First-principles data

HSE06 run on monoclinic HfO2, S-for-O substitution (S_O), on the O site with 3 Hf neighbours at a mean 2.08 Å, net spin 0 μB at charge +6 and 1 μB at charge +5, in a metastable form at charge +5 (remark: it has rearranged away from the named sites; the same atoms are lower as another defect; one charge is never the lowest (negative U); an unsure charge correction; such values missed their lab check) finished: lattice relaxation energy in charge state +6, starting from the relaxed structure of charge state +5 = 2.74 eV, Huang–Rhys factor on the q = +6 potential energy surface, starting from the q = +5 structure = 44, effective vibrational energy ħΩ of the charge +6 state along the +6/+5 configuration coordinate = 60 meV, lattice relaxation energy in charge state +5, starting from the relaxed structure of charge state +6 = 1.59 eV, Huang–Rhys factor on the q = +5 potential energy surface, starting from the q = +6 structure = 46, effective vibrational energy ħΩ of the charge +5 state along the +6/+5 configuration coordinate = 30 meV
DD-r2SCAN run on alpha-quartz SiO2, interstitial Li atom (Li_i), net spin 0 μB at charge +1 and 1 μB at charge 0 (remark: one charge is never the lowest (negative U); from an extrapolated curve; such values missed their lab check) finished: lattice relaxation energy in charge state 0, starting from the relaxed structure of charge state +1 = 3.14 eV, Huang–Rhys factor on the q = 0 potential energy surface, starting from the q = +1 structure = 77